Computed values

At the DFT-LDA level, t-phase HfO2 (P42/nmc) with 6.25% Sc (cation-site basis) and 1.56% compensating O vacancies (O-site basis) (stress-free, Hf30Sc2O63 SQS supercell, one configuration) (remark: not checked against measurements) shows a calculated energy gap (counting any defect levels) of 4.2 eV. At the rev-vdW-DF2 with spin-orbit coupling level, a bilayer of H-WSTe (S-W-Te from the bottom) on MoSe2 in AbA BcB stacking (stacking notation starts at the bottom, capitals mark anions, common in-plane lattice imposed on the layers) (remark: not checked against measurements) shows a calculated energy gap of 0.5 eV. At the HSE06 on r²SCAN+rVV10 geometries level, Dy-substituted m-phase HfO2 (P21/c) with a Dy cation fraction of 6.25% and a compensating O-vacancy fraction of 1.56% (stress-free, Hf30Dy2O63 SQS supercell, one configuration) (remark: not checked against measurements; 4f levels left out) shows a calculated energy gap (counting any defect levels) of 5.4 eV. At the DFT-LDA level, polar orthorhombic (Pca21) ZrO2 with Sr on 3.12% of the cation sites and Mo on 3.12% of the cation sites (stress-free, one quasi-random Zr30SrMoO64 cell) (remark: not checked against measurements) shows a calculated energy gap (counting any defect levels) of 1.8 eV. According to HSE06 on r²SCAN+rVV10 geometries, polar orthorhombic (Pca21) Hf0.5Zr0.5O2 ((001) film, equibiaxial strain -1%, one SQS realization (Hf16Zr16O64), lowest unconstrained path found for polarization switching in 32 f.u.) has a calculated energy gap (at the transition state) of 5.8 eV. According to HSE06 on r²SCAN+rVV10 geometries, Hf-doped anatase TiO2 (2 Hf replacing Ti per 8 f.u.) (one special quasirandom structure, stress-free, space group C2/m) (remark: not checked against measurements; functionals give different space groups) has a calculated energy gap of 3.7 eV. At the HSE06 on r²SCAN+rVV10 geometries level, anatase TiO2 with 2 Y for Ti and 1 W for Ti in 8 formula units (lowest arrangement found, stress-free, space group P1) (remark: not checked against measurements; the anatase cell is partly reconstructed) shows a calculated energy gap of 4.0 eV. According to DFT (PBEsol), TiO2:Al,Ta (rutile, 1 Al_Ti + 1 Ta_Ti in 8 f.u.) (lowest-energy arrangement considered, +2% biaxial epitaxial strain, (001) film, space group Cm, No. 8) (remark: not checked against measurements) has a calculated energy gap of 2.0 eV. According to HSE06 on r²SCAN+rVV10 geometries, a 0°-aligned MoS2/MoS2 bilayer (bottom layer AbA, top layer BcB) (compressive normal stress of 0.5 GPa across the layers, letters run bottom to top, capital letters denote anions) (remark: not checked against measurements) has a calculated energy gap of 1.7 eV. At the DFT (PBEsol) level, non-polar orthorhombic (Pbcn) HfO2 with Y on 6.25% of the cation sites and compensating vacancies on 1.56% of the O sites, with the dopants filling adjacent cation planes in turn, normal to the polar phase's b axis (Hf30Y2O63 cell at its equilibrium lattice parameters) (remark: not checked against measurements) shows a calculated energy gap (counting any defect levels) of 3.7 eV. At the r2SCAN meta-GGA level, non-polar orthorhombic (Pbcn) Hf0.5Zr0.5O2 with Sc on 6.25% of the cation sites, compensating vacancies on 1.56% of the O sites and uncompensated vacancies on 1.56% of the O sites (stress-free, Hf15Zr15Sc2O62 SQS supercell, one configuration) (remark: not checked against measurements; an electronic state is unsure) shows a calculated energy gap (counting any defect levels) of 1.3 eV. At the HSE06 hybrid DFT level, polar orthorhombic (Pca21) ZrO2 with Sb on 12.5% of the cation sites and compensating vacancies on 3.12% of the O sites (stress-free, one quasi-random Zr28Sb4O62 cell) (remark: not checked against measurements) shows a calculated energy gap (counting any defect levels) of 3.5 eV. At the r2SCAN meta-GGA level, monoclinic (P21/c) Hf0.5Zr0.5O2 with Ge on 3.12% of the cation sites and uncompensated vacancies on 1.56% of the O sites (stress-free, one quasi-random Zr16Hf15GeO63 cell) (remark: not checked against measurements) shows a calculated energy gap (counting any defect levels) of 2.9 eV. According to G0W0@PBEsol on r²SCAN+rVV10 geometries, TiO2 anatase ((101) layer biaxially strained by +2%, C2/m space group) (remark: not checked against measurements) has a calculated energy gap of 3.9 eV. According to HSE06 on r²SCAN+rVV10 geometries, lanthanum-doped wurtzite GaN (16.7% of cation sites) (uniform switching path through layered-hexagonal, (0001) film, ε_biax = -3%, one quasirandom Ga40La8N48 cell) has a calculated energy gap (at the transition state) of 1.9 eV. According to HSE06 on r²SCAN+rVV10 geometries, zinc blende Al0.67Sc0.33N with Mg on 4.17% of the cation sites and O on 4.17% of the anion sites (stress-free, one quasi-random Al30Sc16Mg2N46O2 cell) (remark: this method missed its lab check) has a calculated energy gap (counting any defect levels) of 3.9 eV.